Calculated properties

RPBE-D3//r2SCAN+rVV10 predicts that SiH4 adsorbed on fluorinated α-Al2O3(0001), with 5.1 terminal F and 5.1 bridging F per nm² (coverage 0.73 per nm², intact) (remark: not checked against measurements) has an adsorption energy (negative if bound) of -0.25 eV.